Formula & Space group & Functional & Local magnetic moment on Ce excluding the Ho 4f moments [Bohr magnetons] \\
\hline
CeCs2HoSe4 & No. 164 & r²SCAN+rVV10 & 1.00 \\
CeHo3K4O8 & No. 166 & r²SCAN+U & 0.92 \\
As2CeHoO2Zn2 & No. 99 & r2SCAN & 0.89 \\
CeHo3S6 & No. 11 & r2SCAN & 0.99 \\